First-principles data

With PBEsol, we obtain for AgInSn2 in P4/mmm an average volume per atom of 24 Å^3/atom. With PBEsol, we obtain for La3Ni4Ga2 in C2/m an enthalpy of formation of -0.5 eV per atom. With HISS, we obtain for the (11-20) surface of Ti2InN in R3m (9.1 Å film) (remark: doubtful: it includes the strain energy of another functional's geometry) a surface formation energy of 1.8 J/m^2. Calculations on the (001) surface of Pd2In in Pnma (12.4 Å film) with r2SCAN yield a DOS near E_F (about ±0.2 eV) of 0.338 states/eV per atom. Calculations on Co2Pt2Ni3 in P-1 with HSE06 yield a total magnetic moment per atom of 1.1 μB per atom. Calculations on the (100) surface plane of Rb2PdSSe in Cmc21 (thickness t = 3.7 Å) with HISS yield an E_vac − E_CBM of 1.7 eV. Calculations on a neutral Zn-on-Pd antisite (site 2 of 2) in ZrPd6Zn in P4/mmm (32-atom cell) with r2SCAN yield an average outward movement of the atoms coordinating the defect site of -0.016 Å and a maximum host-atom displacement of 0.107 Å. With HSE06, we obtain for ZrMnGa5 in P4/mmm a DOS near E_F (about ±0.4 eV) of 0.317 states/eV per atom, a degree of spin polarisation around E_F of -1.95 % and a maximum local spin moment of 3.365 μB.